Simulation summary

Crystal  Symmetry  Case  Method  Remark  Result
ZB GaAs  -  Ti_{Ga}, charge 0, spin 1/2, about D2d symmetry, nucleus: Ga with 4 As at 2.45 to 2.46 Å, 4.01 Å from the atom with the most spin, mean of 4 alike  PBEsol on HSE06 geometries  a mean over unlike nuclei or directions; another electronic state than HSE06's; the isotropic part lacks core polarization  isotropic hyperfine parameter a(⁶⁹Ga) 78.8 MHz; ⁶⁹Ga anisotropic hyperfine parameter b (A∥ = a + 2b) 1.13 MHz
baddeleyite (ZrO2)  -  Sr_{Zr}-Ta_{Zr}, in its lowest form at each charge  HSE06 hybrid DFT  the supercell may bias an open shell's anisotropy; not checked against measurements  dΔE_f/dε for (001) in-plane biaxial strain (positive in tension), q = -2, ε_F = 0 at the VBM -278 meV/%; strain derivative of the defect formation energy under uniaxial tension along [100], charge state -2, Fermi level at the VBM -132 meV/%
(0001) face of bare rhenium  -  ordered monolayer of the carboxylic acid C9H18O2 (R-COOH → RCOO* + ½ H2, R = octyl), 5.08 molecules per nm², 1 per cell  rev-vdW-DF2  this kind of calculation missed its lab check; such changes were mostly too negative  work-function modification Δϕ due to the coating -1.85 eV
amorphous multicomponent oxide with In, Ga and Zn cations in a mole ratio of 2:3:1  -  O atom (of a hydroxyl; neighbours Ga at 2.05 Å (which has 6 O), Ga at 2.12 Å (5 O), In at 2.25 Å (5 O); H at 0.972 Å; 0.97 Å from the defect) at an O vacancy holding two H (charge +2; as one H on metal and a hydroxyl; the missing O was bonded to 2 In and 2 Ga; nearest metals Ga at 1.9 Å, Ga at 2.4 Å, In at 2.5 Å, In at 3.0 Å and In at 3.4 Å)  LAK ΔSCF on r2SCAN geometries  a learned potential made the glass; without the cell's charged background, about 0.2 eV higher per unit of positive charge  ΔE_B(O 1s) with respect to the pristine-film O average 1.59 eV
Ga2O3 (amorphous)  -  Ga atom (bonded to 4 O; 3.77 Å from the defect) at an O vacancy (charge +2; the missing O was bonded to 2 Ga; nearest metals Ga at 2.5 Å, Ga at 2.9 Å, Ga at 3.2 Å, Ga at 3.4 Å and Ga at 3.6 Å)  LAK on r2SCAN geometries  such values missed their lab check; a learned potential made the glass; includes a lasting rearrangement of the glass  ⁷¹Ga quadrupole coupling C_Q (eQV_zz/h) -18.0 MHz
gas-phase protolysis Ir(EtCp)(CO)2 + HCl → IrCl(CO)2 + EtCpH  -  EtCpH: 1-ethylcyclopentadiene  PBE0-D3(BJ)//ωB97X-D3(BJ)  the same calculation in ωB97M-V missed its lab check on activation energies; a lower saddle may exist  298 K activation enthalpy for the singlet channel measured from the separated-reactant asymptote 106.7 kJ mol⁻¹
4H-SiC  -  C_{Si}-N_{C}, 4H polytype, charge -1, on the Si site with 4 C at 1.88 to 1.89 Å and the C site with 4 Si at 1.88 to 1.90 Å, atom: C with 3 C at 1.61 to 1.62 Å, part of the defect  r2SCAN ΔSCF  such values missed their lab check  C 1s core-level binding energy shift relative to the average over C sites in the perfect crystal 0.79 eV; initial-state contribution to the C 1s core-level shift relative to the average over C sites in the perfect crystal 1.37 eV; final-state relaxation contribution to the C 1s BE shift from the perfect-lattice C site average -0.58 eV
reactant-side complex (gas-phase ligand exchange, SiCl2(CH3)2 + Al(CH3)3 → SiCl(CH3)3 + Al(CH3)2Cl)  -  singlet  PW6B95-D3(BJ)//ωB97X-D3(BJ)  not checked against measurements  ΔH_298 with respect to the isolated reactants -31.9 kJ mol⁻¹
gas-phase dissociative electron attachment e⁻ + RhCp(NCMe) → Rh(NCMe) + Cp⁻  -  NCMe: acetonitrile  B2GP-PLYP-D3(BJ)//ωB97X-D3(BJ)  not checked against measurements  thermochemical threshold at 0 K 2.07 eV
RhAl  Pm-3m, No. 221  Ar_{i}, under 1 bar of Ar, if no compound forms  r2SCAN+rVV10 on rescaled r2SCAN geometries  not checked against measurements; the small cell strains the interstitial, raising its energy  log10 of the argon solubility (atoms per host atom) at 100 °C -186.9; log10 of the argon solubility (atoms per host atom) at 400 °C -106.4; log10 of the argon solubility (atoms per host atom) at 800 °C -69.1
gas-phase reaction [ZnMeBr]2 → 2 ZnMeBr  -  -  ωB97M-V//PBE0-D3(BJ)  not checked against measurements  Δ_rG (500 K, 1 bar) -5 kJ mol⁻¹; Δ_rG (700 K, 1 bar) -33 kJ mol⁻¹
Rh  Fm-3m, No. 225  step along [001] on the (110) surface, unreconstructed, one layer high, from the vicinal (650) surface with terraces 14.7 Å wide, for the Rh atom with 6 neighbours within 3.20 Å  DFT (PBEsol)  -  outward displacement from the bulk position normal to the vicinal surface -0.15 Å; average bond length change relative to bulk -2.6 %; occupied d-band center relative to the Fermi level -2.19 eV
a-GaZnO (Ga:Zn = 1:1)  -  Zn atom (bonded to 4 O; 3.41 Å from the defect) at an O vacancy holding two H (charge 0; as two H on metals; the missing O was bonded to 2 Ga and 1 Zn; nearest metals Ga at 1.8 Å, Ga at 2.1 Å, Zn at 2.1 Å, Ga at 3.5 Å and Zn at 3.7 Å)  r2SCAN meta-GGA  such values missed their lab check; a learned potential made the glass  ⁶⁷Zn C_Q 16.2 MHz; EFG asymmetry parameter η 0.07
amorphous multicomponent oxide with In, Ga and Zn cations in a mole ratio of 1:3:6  -  O atom (bonded to 2 Ga and 2 Zn; to 1 Ga and 2 Zn without the defect; 3.80 Å from the defect) at an O vacancy with one H 3.6 Å away (charge -1; as H on metal; the missing O was bonded to 4 Zn; the metals nearest to the vacant site are Zn at 1.6 Å, In at 1.6 Å, Zn at 1.9 Å, Zn at 3.3 Å and Zn at 3.5 Å)  LAK on r2SCAN geometries  such values missed their lab check; a learned potential made the glass; metals trap two of the electrons, and in HSE06 such forms are almost never as stable as charge +1  C_Q(¹⁷O) 1.71 MHz
wurtzite AlN  P63mc, No. 186  Pt_{Al}, charge +2, spin 1/2, about Cs symmetry, nucleus: N with 3 Al at 1.94 to 1.95 Å and 1 Pt at 1.97 Å, 1.97 Å from the atom with the most spin  r2SCAN on HSE06 geometries  in a test radical the isotropic part was over 25% off the all-electron value  ¹⁴N isotropic hyperfine coupling constant 3.73 MHz; ¹⁴N dipolar HFCC A_dip (A∥ = A_iso + 2A_dip) 4.55 MHz
C  Fd-3m  Mg on C's site next to O on C's site, in its lowest form at each charge  HSE06 hybrid DFT  the spin is unsure; it may have changed its form  E_v-referenced 0/-1 charge-state transition energy at +2% biaxial strain in the (001) plane, most favourable orientation 2.000 eV; (0/-1) charge transition level above the VBM at +1% strain under uniaxial stress along [110], most favorable defect orientation 2.140 eV